Simulation summary

According to r2SCAN, harmonic, Cu₃Zr₆P₈ [Pm] has a min ω_opt(Γ) (r2SCAN, < 0 if imaginary) of 74 cm-1, a largest vibrational wavenumber at the Brillouin-zone centre (r2SCAN, LO shift omitted) of 387 cm-1, a DFT (r2SCAN) frequency of the lowest-lying period-doubling lattice mode (imaginary taken as negative) of 37 cm-1, a max. imag. phonon freq. (r2SCAN, listed as negative, 0 if none) of 0 cm-1, a highest r2SCAN phonon frequency of 388 cm-1 and a r2SCAN phonon frequency averaged over all modes of 222 cm-1.

At the r²SCAN level, a V_O× center in Mo₂CuSbO₈ [C2/c] (O-rich conditions) shows a formation energy E_f of 3.8 eV.